DFT results

Formula & Space group & System & Method & Remark & Result \\
\hline
beta-PdCu & - & point defect Al_{Pd}, 1 in 16 & PBEsol & - & density of states within about 0.4 eV of the Fermi level 0.599 states/eV per atom \\
orthorhombic Ba5Ag2Sn intermetallic & Fmmm, #69 & point defect v_{Ag}^{0} (site 1 of 2), 32-atom cell & OFR2 & - & density of states within about 0.4 eV of the Fermi level 0.994 states/eV per atom \\
tetragonal V2NiAu intermetallic & P4/mmm, #123 & - & vdW-DF2 & - & density of states within about 0.4 eV of the Fermi level 1.062 states/eV per atom \\
trigonal Ti4Ga2CN & P-3m1, #164 & point defect Pb_{Ti} (next to 3 C), 1 in 16 & PBEsol & - & density of states within about 0.4 eV of the Fermi level 0.419 states/eV per atom \\
D019 WIr3 & - & point defect Ag_{Ir}, 1 in 18 & HSE12s & - & density of states within about 0.4 eV of the Fermi level 0.466 states/eV per atom \\
monoclinic ruthenium cobalt nickel silicide (Ru2Co2NiSi10) & C2/m, #12 & - & HSE06 & - & density of states within about 0.4 eV of the Fermi level 0.208 states/eV per atom \\
GaAl3N3Sb & - & 2D sheet & LDA & doubtful & density of states within about 0.4 eV of the Fermi level 0.147 states/eV per atom \\
trigonal vanadium rhenium molybdenum oxide (VReMoO8) & P3m1, #156 & - & vdW-DF2 & - & density of states within about 0.4 eV of the Fermi level 0.298 states/eV per atom; spin polarisation near the Fermi level 79.98 %; largest spin moment on one atom 1.529 μB; energy of mixing from VMo2O8 and VRe2O8 in the P-3m1 structure -11.00 meV/atom \\
tetragonal dihafnium silicide & I4/mcm, #140 & point defect Cr_{Hf}, 1 in 16 & r²SCAN & - & density of states within about 0.4 eV of the Fermi level 0.438 states/eV per atom \\
Mn2Au3 & Fmmm & neutral Mn vacancy, 30-atom cell & r²SCAN & - & density of states within about 0.4 eV of the Fermi level 0.378 states/eV per atom; spin polarisation near the Fermi level -0.32 %; net spin moment of the cell 4.375 μB; largest spin moment on one atom 4.168 μB \\
triclinic Mg2In4Ga intermetallic & P1, #1 & point defect Zn_{In} (site 8 of 8), 1 in 16 & HSE06 & - & density of states within about 0.4 eV of the Fermi level 0.366 states/eV per atom \\
HfNbN2 & P-6m2 & - & r²SCAN & - & density of states within about 0.4 eV of the Fermi level 0.287 states/eV per atom \\
tetragonal niobium titanium molybdenum carbide (Nb2TiMoC4) & I-4m2, #119 & point defect Ag_{Mo}, 1 in 4 & r²SCAN & - & density of states within about 0.4 eV of the Fermi level 0.399 states/eV per atom \\
rhombohedral Fe4Co3Ni9 intermetallic & R-3m, #166 & point defect Mo_{Fe} (next to 3 Co and 9 Ni), 8.33% Mo & r²SCAN & - & density of states within about 0.4 eV of the Fermi level 0.604 states/eV per atom; spin polarisation near the Fermi level -47.27 %; net spin moment of the cell 65.94 μB; largest spin moment on one atom 3.217 μB \\
tetragonal dinickel boride & I4/mcm, #140 & point defect S_{B}, 1 in 8 & r²SCAN & - & density of states within about 0.4 eV of the Fermi level 0.566 states/eV per atom \\
tetragonal LaScAl2 intermetallic & P4/mmm, #123 & point defect Zn_{Al}, 25% Zn & HSE06 & - & density of states within about 0.4 eV of the Fermi level 0.455 states/eV per atom \\